Simulation summary

At the r²SCAN level, a strontium-for-zirconium substitution (Sr_Zr) in orthorhombic calcium zirconium trioxide (1 in 8) shows a substitution energy E_sub of 8.57 eV.

At the GGA-PBEsol level, Cd substituting for Ti in AlB2-type TiB2 (P6/mmm) (1 in 8) shows a substitution energy E_sub of 6.87 eV.

At the GGA-PBEsol level, a copper-for-gold substitution (Cu_Au) in cubic Au12Ge (Im-3, #204) (1 in 24) shows a substitution energy E_sub of 0.01 eV.

According to GGA-PBEsol, a tin-for-chromium substitution (Sn_Cr) (site 1 of 2) in trigonal TiCrN2 (P-3m1, #164) (1 in 12) (remark: not the ground state) has a substitution energy E_sub of 3.35 eV.

At the r²SCAN level, a tin-for-indium substitution (Sn_In) (4-fold site) in monoclinic Sr2Pd2In3 (C2/m, #12) (1 in 12) shows a substitution energy E_sub of -0.22 eV.

According to r2SCAN+SOC, Ge substituting for Ga in Ti3GaC (R-3m) (1 in 7) (remark: doubtful: it includes the strain energy of another functional's geometry) has a substitution energy E_sub of 0.15 eV.

At the SCAN+rVV10 level, a tantalum-for-hafnium substitution (Ta_Hf) (site 1 of 3) in trigonal ordered Hf0.6Ti0.4Se1.8Te0.2 (P3m1, #156) (1 in 9) (remark: doubtful: it includes the strain energy of another functional's geometry) shows a substitution energy E_sub of 2.28 eV.

According to MACE-MPA-0 (machine-learned potential), a barium-for-cesium substitution (Ba_Cs) (next to 2 Br, 3 Cl and 1 H) in monoclinic Cs4HCl2Br (P2/m, #10) (1 in 16) has a substitution energy E_sub of 0.10 eV.

At the r²SCAN level, a molybdenum-for-silver substitution (Mo_Ag) in orthorhombic AgCNS (1 in 8) shows a substitution energy E_sub of 2.04 eV.

According to HSE, a sulfur-for-oxygen substitution (S_O) in rhombohedral lutetium(III) oxide (R-3c, #167) (1 in 18) has a substitution energy E_sub of 3.29 eV.

According to OFR2, a selenium-for-tellurium substitution (Se_Te) (site 2 of 3) in monoclinic Sc5Te8 (C2/m, #12) (1 in 16) (remark: doubtful: it includes the strain energy of another functional's geometry) has a substitution energy E_sub of -0.71 eV.

According to SevenNet-l3i5 (machine-learned potential), S substituting for As (next to 3 As and 1 Fe) in FeAs4 (C2/m) (1 in 24) has a substitution energy E_sub of 0.11 eV.